scalar-relativistic PBE0 predicts that an isolated neutral I–Au atom pair (ΔE = E_pair − ΣE_atom, lowest electronic state identified) (remark: not checked against measurements) has a pair interaction energy at an interatomic distance of 1.5 Å of 35.85 eV, a pair interaction energy at an interatomic distance of 1.6 Å of 22.13 eV, a pair interaction energy at an interatomic distance of 1.8 Å of 7.165 eV, a pair interaction energy at an interatomic distance of 2 Å of 0.770 eV, a pair interaction energy at an interatomic distance of 2.2 Å of -1.752 eV and a pair interaction energy at an interatomic distance of 2.4 Å of -2.518 eV. ωB97M-V//ωB97X-D3(BJ) gives the unimolecular decomposition of the isolated Ta(SH)₃ cation to Ta(SH)₂ + SH⁺ (remark: not checked against measurements; a ground state's spin is unsure) a dissociation energy D_0 of 7.03 eV.